{"formula": "R-type GaSe bilayer shifted halfway from AbbA BccB to AbbA CaaC stacking", "case": "at 2 GPa vertical pressure, sites listed from the bottom up, capitals for anions", "xc": "optB86b-vdW", "remark": "not checked against measurements; sensitive to the choice of valence shells", "enthalpy (energy) relative to the AbbA BccB stacking [meV per unit cell]": 32.31, "d_int (distance between the layers' facing atomic planes) [Å]": 3.031}